[r2SCAN meta-GGA] InGaZnO4 in a low-density amorphous state at 4.75 g/cm³, O atom (bonded to 1 In and 2 Zn at 1.91 to 2.08 Å), undefected host, quenched structure no. 8 (remark: such values missed their lab check; a learned potential made the glass): ¹⁷O NMR quadrupolar coupling parameter C_Q = 6.05 MHz, quadrupole asymmetry parameter η = 0.41